DFT results

When Sr₂FeAsO₆ (Fm-3m) (at 300 K) is calculated with r²SCAN+U, the phonon thermal conductivity is 6.5 W m⁻¹ K⁻¹, the lattice thermal conductivity κl in the absence of isotopic disorder is 6.6 W m⁻¹ K⁻¹, the lattice thermal conductivity κL for 100 nm grains is 5.6 W m⁻¹ K⁻¹, the lattice thermal diffusivity αL is 2.3 mm²/s, the isochoric volumetric heat capacity is 2.89 MJ/(m³ K) and the heat-capacity-weighted phonon–phonon linewidth in per cent of frequency is 2.6. When Co₂TeO₆ (P4₂/mnm) (at 300 K) is calculated with r²SCAN+U, the lattice thermal conductivity κL in the a direction is 36 W m⁻¹ K⁻¹, the LTC along the b-axis is 36 W m⁻¹ K⁻¹ and the lattice part of the thermal conductivity along c is 56 W m⁻¹ K⁻¹. When Y₂SiO₄(CO₃) (P-1) (at 300 K) is calculated with r²SCAN, the lattice thermal conductivity κL in the a direction is 5.2 W m⁻¹ K⁻¹, the LTC along the b-axis is 4.6 W m⁻¹ K⁻¹ and the lattice part of the thermal conductivity along c is 4.1 W m⁻¹ K⁻¹. When α-BeH2 (Ibam) (at 300 K) is calculated with r²SCAN, the lattice thermal conductivity κL in the a direction is 11 W m⁻¹ K⁻¹, the LTC along the b-axis is 16 W m⁻¹ K⁻¹ and the lattice part of the thermal conductivity along c is 18 W m⁻¹ K⁻¹. When KLiS (P4/nmm) (at 300 K) is calculated with r²SCAN, the phonon thermal conductivity is 3.3 W m⁻¹ K⁻¹, the lattice thermal conductivity κl in the absence of isotopic disorder is 3.4 W m⁻¹ K⁻¹, the lattice thermal conductivity κL for 100 nm grains is 2.5 W m⁻¹ K⁻¹, the lattice thermal diffusivity αL is 1.9 mm²/s, the isochoric volumetric heat capacity is 1.74 MJ/(m³ K) and the heat-capacity-weighted phonon–phonon linewidth in per cent of frequency is 3.2. We ran r²SCAN on Ca3Si2As4 (C2/c) (at 300 K) and found that its phonon thermal conductivity is 4.5 W m⁻¹ K⁻¹, its lattice thermal conductivity κl in the absence of isotopic disorder is 4.5 W m⁻¹ K⁻¹, its lattice thermal conductivity κL for 100 nm grains is 2.9 W m⁻¹ K⁻¹, its lattice thermal diffusivity αL is 2.8 mm²/s, its isochoric volumetric heat capacity is 1.58 MJ/(m³ K) and its heat-capacity-weighted phonon–phonon linewidth in per cent of frequency is 0.97. We ran r²SCAN on gamma0-lithium magnesium orthosilicate (at 300 K) and found that its lattice thermal conductivity κL in the a direction is 11 W m⁻¹ K⁻¹, its LTC along the b-axis is 9.8 W m⁻¹ K⁻¹ and its lattice part of the thermal conductivity along c is 11 W m⁻¹ K⁻¹. When Ba2Bi2O2Te3 (C2/m) (at 600 K) is calculated with r²SCAN+rVV10, the lattice thermal conductivity κL in the a direction is 0.49 W m⁻¹ K⁻¹, the LTC along the b-axis is 1.2 W m⁻¹ K⁻¹ and the lattice part of the thermal conductivity along c is 0.57 W m⁻¹ K⁻¹. We ran r²SCAN on HgZn3S4 (Pmn21) (at 300 K) and found that its phonon thermal conductivity is 4.2 W m⁻¹ K⁻¹, its lattice thermal conductivity κl in the absence of isotopic disorder is 4.3 W m⁻¹ K⁻¹, its lattice thermal conductivity κL for 100 nm grains is 2.1 W m⁻¹ K⁻¹, its lattice thermal diffusivity αL is 2.3 mm²/s, its isochoric volumetric heat capacity is 1.80 MJ/(m³ K) and its heat-capacity-weighted phonon–phonon linewidth in per cent of frequency is 1.7. We ran r²SCAN on ScInF6 (R-3) (at 300 K) and found that its phonon thermal conductivity is 3.2 W m⁻¹ K⁻¹, its lattice thermal conductivity κl in the absence of isotopic disorder is 3.2 W m⁻¹ K⁻¹, its lattice thermal conductivity κL for 100 nm grains is 2.8 W m⁻¹ K⁻¹, its lattice thermal diffusivity αL is 1.4 mm²/s, its isochoric volumetric heat capacity is 2.29 MJ/(m³ K) and its heat-capacity-weighted phonon–phonon linewidth in per cent of frequency is 4.1. When InCrO₃ (R-3) (at 600 K) is calculated with r²SCAN+U, the phonon thermal conductivity is 6.8 W m⁻¹ K⁻¹, the lattice thermal conductivity κl in the absence of isotopic disorder is 6.8 W m⁻¹ K⁻¹, the lattice thermal conductivity κL for 100 nm grains is 4.2 W m⁻¹ K⁻¹, the lattice thermal diffusivity αL is 2.0 mm²/s, the isochoric volumetric heat capacity is 3.42 MJ/(m³ K) and the heat-capacity-weighted phonon–phonon linewidth in per cent of frequency is 2.6. We ran r²SCAN on Zn2SnGeAs4 (I-4) (at 300 K) and found that its lattice thermal conductivity κL in the a direction is 16 W m⁻¹ K⁻¹, its LTC along the b-axis is 16 W m⁻¹ K⁻¹ and its lattice part of the thermal conductivity along c is 16 W m⁻¹ K⁻¹.